Computed values

formula, space group, theory, calculated least direct gap [eV]
MgFeGaO4, Imma, HSE06, 3.65